W2MoSi6, (100) surface slab, about 12 Å thick ({112} on the underlying tetragonal axes), with As for the outermost Si; DFT-PBE; work function 4.47 eV
TiPtSi2 (#31), (100) surface, 6.0 Å film; DFT (LDA); work function 4.79 eV
WMo2Si6 (#21), (001) surface, 19.7 Å film; DFT-PBEsol; work function 4.23 eV
B2 CoTi, (110) surface, 10.5 Å film; vdW-DF2; work function 3.73 eV
Mn2SeTe (#160), (11-20) surface, 4.2 Å film; DFT-PBEsol (remark: not the ground state; doubtful); work function 4.43 eV
MgCdSe2 (R-3m), (11-20) surface, 5.9 Å film; DFT-PBE; work function 4.55 eV
δ-AuSn (P63/mmc), (10-10) surface, 3.8 Å film; DFT-PBEsol; work function 4.39 eV
Co (cobalt) (#225), (001) surface, 19.1 Å film; DFT-PBEsol; work function 4.79 eV [lab value: Co (fcc, Fm-3m): work function = 5 eV]
MnFe (#123), (110) surface, 6.9 Å film; DFT-PBEsol (remark: doubtful); work function 4.86 eV
W2Mo3 (Fmmm), (010) surface, 4.4 Å film; DFT-PBEsol; work function 4.59 eV
θ-Al2Cu (I4/mcm), (100) surface, 15.2 Å film; DFT-PBE; work function 4.39 eV
HfSTe (#156), two-dimensional structure, 3 layers; DFT (LDA) (remark: doubtful); work function 5.11 eV
YAuSn (#186), (10-10) surface, 12.2 Å film; DFT-r2SCAN; work function 4.58 eV
VO2 (vanadium dioxide), (100) surface slab, about 11 Å thick; DFT-PBE; work function 5.62 eV
CsCl-type PdCu, (110) surface, 6.3 Å film; DFT-PBE; work function 5.02 eV
IrInBi (#216), (110) surface, 9.1 Å film; PW91; work function 4.30 eV